## GaSb/InAs0.5Sb0.5 on InAs0.5Sb0.5(001)
HSE06 with spin–orbit coupling results
remark: a layer has next to no gap
conduction band discontinuity ΔE$_{c}$ (positive if higher in InAs$_{0.5}$Sb$_{0.5}$): -0.430 eV
calculated E$_{g}$(InAs$_{0.5}$Sb$_{0.5}$): 0.017 eV

## In$_{0.4375}$Al$_{0.5625}$P/AlAs heterojunction on a (001) AlAs substrate
HSE06 with spin–orbit coupling results
conduction band discontinuity ΔE$_{c}$ (positive if higher in AlAs): -0.006 eV